First-principles data

hexagonal Fe3GaGe2 (P6/mmm) by r2SCAN -> shear modulus 78 GPa, Young's modulus 194 GPa